Simulation summary

According to hybrid DFT (HSE06), Ni substituting for Pd (Ni_Pd) in a sheet of FeO6Pd2 (on 1 of 8 sublattice sites) (remark: doubtful: it includes the strain energy of another functional's geometry) has a substitution energy of -1.96 eV.
At the vdW-DF3-opt1 level, Ta substituting for Zr in Sr2ZrPbO6 (P21/c) (1 in 4) (remark: doubtful: it includes the strain energy of another functional's geometry) shows a substitution energy of 0.75 eV.